Calculated properties

Formula, System, Theory, Remark, Result
dissociative electron capture by gaseous SbF3 to give SbF2 + F⁻, -, CCSD(T)//ωB97X-D3(BJ), not checked against measurements, 0 K thermochemical threshold energy 1.71 eV
a-InGaZnO4 (cooling rate 270 K/ps), "Ga atom (bonded to 4 O; 3.48 Å from the defect) at an O vacancy holding one H (charge -1; as H on metal; the missing O was bonded to 2 In and 2 Ga; nearest metals Ga at 1.8 Å, Ga at 2.3 Å, In at 2.5 Å, Zn at 3.4 Å and In at 3.5 Å)", r2SCAN, "such values missed their lab check; a learned potential made the glass; the structure isn't a minimum in HSE06; it may ionize in a larger cell; metals trap two of the electrons, and in HSE06 such forms are almost never as stable as charge +1; includes a lasting rearrangement of the glass", ⁷¹Ga C_Q 21.0 MHz; asymmetry parameter of the nuclear quadrupole interaction 0.73
MoO(OH)Br2(a) → MoOBr2(a) + OH(a) on the molybdenum (321) surface, -, harmonic transition-state theory on optB88-vdW//rev-vdW-DF2, the same calculation in rev-vdW-DF2 missed its lab check on barriers; a pose with a barely broken bond is lower; further bonds break past the saddle, "log10 of the reverse rate constant in s⁻¹ at 300 °C, per site at unit coverages 5.9"
N_O in amorphous In-Ga-Zn-O (In:Ga:Zn = 1:4:1), "Ga–O bond distances of 1.81, 1.93 and 1.94 Å at this oxygen site before the defect is introduced", HSE06 (relaxed in HSE06), "a learned potential made the glass; not checked against measurements, and a related check on crystals missed; one site in one model", donor ionization energy (+1/0) 1.11 eV; (+1/0) defect level above the top of the valence band 2.14 eV